{"formula": "O vacancy in the near-interface region of the SiO2/4H-SiC stack with polar interfaces, model 3", "case": "0.6 Å into the amorphous SiO2 from interface 1, the Si face, (0001), of 4H-SiC against SiO2, total charge 0, reaction: Si-Si + H2 → Si-H + H-Si", "xc": "DFT (r2SCAN)", "remark": "one path at one site in one model; only H's modes are counted; not checked against measurements", "ZPE correction to the forward barrier (H) [eV]": 0.047, "zero-point energy correction to the forward activation energy, with deuterium [eV]": 0.033, "ZPE correction to the reverse activation energy (H) [eV]": -0.133, "zero-point correction to the reverse barrier with deuterium [eV]": -0.094, "zero-point vibrational energy (ZPVE) correction to the energy of reaction, with H [eV]": 0.180, "ΔZPE of reaction for D [eV]": 0.127}
{"formula": "reaction Mo(cyclo[CCHCHCHCH])(Cp)* → Mo(Cp)* + cyclo[CCHCHCHCH]* on Mo(111)", "xc": "rev-vdW-DF2", "remark": "the barrier may be far too high, as the path may not begin at the reactant's lowest pose", "ZPE(TS) − ZPE(reactant state) [eV]": -0.09}
{"formula": "O-vacancy defect near the interface of an amorphous Al2O3 film on amorphous SiO2", "case": "5.2 Å into the amorphous Al2O3 from interface 1, total charge 0, reaction: among the atoms of the O vacancy + H2, a step that breaks Al-O, Al-H, Al-H, Al-O, Al-H and Al-O and forms Al-O, Al-O, Al-O and Al-H", "xc": "DFT (r2SCAN)", "remark": "one path at one site in one model; a more direct path may be much lower; more than one step, with one saddle converged; the products have a lower arrangement; the end differs between HSE06 and r2SCAN; only H's modes are counted, with one too many at the saddle; not checked against measurements", "ZPE correction to the forward barrier (H) [eV]": -0.055, "zero-point energy correction to the forward activation energy, with deuterium [eV]": -0.039, "ZPE correction to the reverse activation energy (H) [eV]": -0.003, "zero-point correction to the reverse barrier with deuterium [eV]": -0.002, "zero-point vibrational energy (ZPVE) correction to the energy of reaction, with H [eV]": -0.052, "ΔZPE of reaction for D [eV]": -0.037}
{"formula": "a Ga dangling bond (backed by three N) near the interface of SiO2 on the polar faces of Al0.25Ga0.75N", "case": "0.6 Å into the Al0.25Ga0.75N from interface 1, the metal face, (0001), of Al0.25Ga0.75N against SiO2, total charge 0, reaction: among the atoms of Ga• + H2S, a step that breaks Ga-O and S-H and forms Al-S, Ga-O and O-H", "xc": "DFT (r2SCAN)", "remark": "one path at one site in one model; a more direct path may be much lower; only H's modes are counted; not checked against measurements", "ZPE correction to the forward barrier (H) [eV]": -0.151, "zero-point energy correction to the forward activation energy, with deuterium [eV]": -0.106, "ZPE correction to the reverse activation energy (H) [eV]": -0.221, "zero-point correction to the reverse barrier with deuterium [eV]": -0.156, "zero-point vibrational energy (ZPVE) correction to the energy of reaction, with H [eV]": 0.070, "ΔZPE of reaction for D [eV]": 0.050}